Simulation summary

formula  method  remark  result
Ti(CH₃NCH₂)(N(CH₃)₂)* on Al-terminated Al₃Ti(110)  rev-vdW-DF2  the program warned about an electronic state  shortest bond from adsorbate Ti to surface Ti 2.59 Å; shortest bond from adsorbate Ti to surface Al 2.71 Å; shortest bond from adsorbate C to surface Al 2.22 Å; shortest bond from adsorbate N to surface Al 1.97 Å; Ti-C bond length within the adsorbate 2.23 Å; longest Ti-N bond length within the adsorbate 2.10 Å
adsorbed TiBr₃ on the Al-terminated γ-TiAl(110) surface  rev-vdW-DF2  -  shortest bond from adsorbate Ti to surface Ti 2.69 Å; shortest bond from adsorbate Ti to surface Al 2.86 Å; shortest bond from adsorbate Br to surface Al 2.55 Å; longest Ti-Br bond length within the adsorbate 2.58 Å